Simulation summary

* clean 2×1-reconstructed Si(001), reaction H2O(g) → OH* + H* (dissociative adsorption) at facing atoms of two dimer rows (bare Si and bare Si), calculated in a cell of 2.36 square nanometers: r2SCAN+rVV10 (remark: a state with two lone dangling bonds may have a lower, spin-polarized form; its k-points omit Γ, so the gap may be too wide) calculated thin-slab band gap including surface states with the products adsorbed 0.59 eV
* Ge(111), with one H on each top Ge atom, etch step (*Ge)GeF3 → *GeF + GeF2(g) (GeF2 leaving; once the site has reacted with 2 HF), 1.25 nm² cell: HSE06-D3(BJ)//r2SCAN+rVV10 (remark: its k-points omit Γ, so the gap may be too wide; may include the relief of strain in an etched pit) calculated E_g (thin slab with surface states, after the step, any gaseous product desorbed) 1.93 eV, E_HOMO − E_vac of the slab (after the step, any gaseous product desorbed) -5.06 eV, vacuum-aligned lowest unoccupied level of the product slab, free of gaseous products -3.13 eV
* α-cristobalite SiO2(101) with 4.9 single silanols per nm², reaction O-Zr(C5H5)(NMe2)2* + O → O-Zr(C5H5)(NMe2)(NMeCH2)* + OH (hydrogen abstraction by a radical; following O-H* + ZrCp(NMe2)3 → O-Zr(C5H5)(NMe2)2* + HNMe2; the grafted Zr is bonded to one O of the surface), 1.63 nm² cell: HSE06-D3(BJ)//r2SCAN+rVV10 calculated thin-slab E_g including surface states prior to reaction 4.97 eV, top of the slab's occupied states referenced to vacuum before the step -5.95 eV, vacuum-referenced LUMO level of the slab prior to the reaction -0.98 eV, calculated thin-slab E_g including surface states after reaction and desorption of any gaseous byproduct 2.13 eV, E_HOMO − E_vac of the slab after the reaction step with any gaseous product removed -4.02 eV, lowest unoccupied energy level of the product slab with respect to vacuum, without any gaseous by-product -1.89 eV